First-principles data

| formula | space group | theory | magnetic moment [μB/atom] |
|---|---|---|---|
| Sc3Ti3N5 | Pmmm | r²SCAN | 0.00 |